First-principles data

With rev-vdW-DF2, we obtain for S2 Sn1 (P42/nmc, No. 137) a volume per atom of 25.9 Å3/atom.